[r2SCAN meta-GGA] Ti2ZnAl3, (100) thin film, ca. 8 Å thick, in the ordered crystal's own setting, outermost Al sites occupied by Ga: work function = 4.22 eV
[DFT (PBEsol)] Ti2Pt (I4/mmm), (100)-oriented surface, 9.4 Å thick: work function = 3.84 eV
[DFT-LDA] HfNbMn2 (P4/mmm), (110)-oriented surface, 6.5 Å thick: work function = 4.63 eV
[r2SCAN+SOC] Pd2Sn4Sb (R-3m), (0001)-oriented surface, 9.5 Å thick: work function = 4.27 eV
[HSE06 hybrid DFT] Pd3Au3Ga2 (P-62m), (10-10)-oriented surface, 12.2 Å thick: work function = 4.75 eV
[r2SCAN meta-GGA] Au4Cu2Zn3 (C2/m), (010)-oriented surface, 5.7 Å thick: work function = 4.60 eV
[r2SCAN+D3(BJ)] NbMn2S6 (C2/m), 2D form, 1 ML: work function = 5.50 eV
[BEEF-vdW] NiCu2Sn4 (C2/m), (010)-oriented surface, 10.3 Å thick: work function = 4.54 eV